La6SnBi (space group P4/mmm, #123), neutral antisite Bi on the La sublattice (Bi_La) (next to 2 Bi, 8 La and 2 Sn), 32-atom supercell; r²SCAN; density of states within about 0.4 eV of the Fermi level: 1.124 states/eV per atom
Sc3Ru2Pt, (101) slab, around 12 Å thick, {310} surface in the parent cubic setting, substitutional Fe on the outermost Ru sites; HSE06; net moment: 0.23 μB/atom
La3MnAlS7 (space group P63, #173), Zn dopant on a Mn site (Zn_Mn), sublattice concentration 1/4; HSE06 (remark: not the ground state); substitution energy: 0.87 eV
Mg2Pd4In3(11-20) (space group P-3m1, #164), 6.8 Å thick film; vdW-DF2; work function: 4.47 eV
KNa2P (space group Pmmn), (100) surface, 4.9 Å film; GGA-PBEsol; calculated smallest direct gap: 0.414 eV
ThCl4(110) (space group I41/a, #88), 9.1 Å thick film; r2SCAN+SOC; electron affinity: 4.36 eV
Sr3InAlSi2(010) (space group Imm2, #44), 11.9 Å thick film; r²SCAN; surface energy: 0.88 J/m2
ordered Hg0.375Zn0.625S0.625Se0.375 (space group P3m1, #156), I dopant on a Se site (I_Se) (next to 4 Hg), sublattice concentration 1/9; r2SCAN+D3(BJ) (remark: doubtful: the moment doesn't fit the electron count, so bands are partly filled on this k-mesh); net spin moment of the cell: 0.556 μB; largest spin moment on one atom: 0.030 μB
HfPd9Bi2 (space group P4/mmm, #123), neutral Hf self-interstitial (Hf_i), 24-atom cell, μi = μi(pure element); rMS-RPBEl (remark: doubtful: it includes the strain energy of another functional's geometry); defect formation energy: 5.66 eV
TaTe2H (space group R3m); HSE06+D3(BJ); calculated widest gap near the Fermi level: 1.794 eV; calculated gap between filled and empty levels: 1.794 eV
CaPd2InGa(100) (space group P4/nmm, #129), 6.5 Å thick film; MS-B86bl; work function: 3.72 eV
Ti2Pt3S5Se5 (space group P1); HSE06+D3(BJ); calculated widest gap near the Fermi level: 0.783 eV; calculated gap between filled and empty levels: 0.783 eV
Ge6AsNO8F6 (space group R3, #146); rev-vdW-DF2; onset of strong absorption (10 per μm): 2.699 eV; reflectance at 589 nm: 13.40 %; refractive index at 589 nm: 2.155; extinction coefficient at 589 nm: 0.000; refractive index at 193 nm: 1.859; extinction coefficient at 193 nm: 1.131
YRhZn4 (space group F-43m, #216), Hf dopant on an Y site (Hf_Y), sublattice concentration 1/4; LDA (remark: doubtful); net spin moment of the cell: 0.002 μB; largest spin moment on one atom: 0.000 μB
ZrTiGe (space group P-62m); SevenNet-l3i5 (machine-learned potential); elastic constant C44: 54.56 GPa; highest zone-centre vibration of the computed cell: 264.4 cm⁻¹; energy of mixing from Zr2Ge and Ti2Ge in the P-62m structure: 119.7 meV/atom; Poisson's ratio (Hill average): 0.370; longitudinal speed of sound in a polycrystal: 5.097 km/s; transverse speed of sound in a polycrystal: 2.316 km/s
BaNiF6, (11-20) slab, approximately 11 Å thick, with Cl on the outermost F sites; GGA-PBEsol; mean distance to the nearest neighbour: 2.009 Å; height between the outermost atoms: 11.77 Å; distance from a replaced site to the nearest atom of the rest of the film: 2.346 Å
Ti2Co3Ge(10-10) (space group P63/mmc, #194), 12.5 Å thick film; LDA (remark: doubtful: it includes the strain energy of another functional's geometry); surface energy: 2.97 J/m2
Mn4C (space group Pm-3m, #221), P dopant on a C site (P_C), sublattice concentration 1/7; PBEsol+DMFT; largest lasting moment of a d shell in the paramagnet: 3.972 μB; largest instantaneous moment of a d shell: 4.057 μB
GaAl3InBP6 (space group Cm, #8); GGA-PBEsol; hole mass (harmonic mean over directions): 0.394 m_e
TaPt6Al (space group P4/mmm, #123); MS-PBEl; density of states within about 0.4 eV of the Fermi level: 0.306 states/eV per atom
RbBC4N4 (space group I41/a), neutral Rb vacancy, 40-atom cell; r²SCAN; net spin moment of the cell: 1 μB; largest spin moment on one atom: 0.031 μB
KBaHgSb (space group F-43m), (110) surface, 14.4 Å film; N12-SX; calculated smallest direct gap: 1.054 eV
Cu2ZnGeS3Te (space group Cm, #8), Mg dopant on a Cu site (Mg_Cu), sublattice concentration 1/8; HSE06; calculated widest gap near the Fermi level: 0.866 eV; calculated gap between filled and empty levels: 0.000 eV
Ta3V8Au (space group P3m1, #156), Sc dopant on a Ta site (Sc_Ta) (next to 3 Au, 1 Ta and 12 V), 16.7% Sc-doped; HSE12; density of states within about 0.4 eV of the Fermi level: 0.549 states/eV per atom
MgNbPt2(110) (space group P4/mmm, #123), 6.1 Å thick film; MS-PBEl (remark: doubtful: it includes the strain energy of another functional's geometry); surface energy: 2.00 J/m2
SrPd2Al(100) (space group Pmmn, #59), 8.6 Å thick film; r²SCAN; density of states within about 0.2 eV of the Fermi level: 0.406 states/eV per atom
Ba2OsHO6 (space group Cm), La substituting for Ba, 1 in 10; HSE12s (remark: not the ground state; doubtful); calculated widest gap near the Fermi level: 1.300 eV
Sr3Ta2O7 (space group I4/mmm), Bi substituting for Ta, 1 in 4; MS-B86bl; density of states within about 0.4 eV of the Fermi level: 0.275 states/eV per atom
Ti5WZn2 (space group I4/mmm), (100) surface, 11.3 Å film; GGA-PBEsol; work function: 4.41 eV
Hf4AlP (space group I422, #97); r²SCAN; lattice constant a: 6.589 Å; lattice constant c: 5.184 Å
CsRb2CdF5 (space group Immm); HSE06; calculated band gap: 6.30 eV
ScTe (space group P63/mmc), Pb substituting for Sc, 1 in 16; r²SCAN; substitution energy: 2.65 eV